| crystal | symmetry | method | remark | magnetization M [μB/atom] |
|---|---|---|---|---|
| rhombohedral Ca₂MgRhO₆ | R-3 | rSCAN | not the ground state | 0.30 |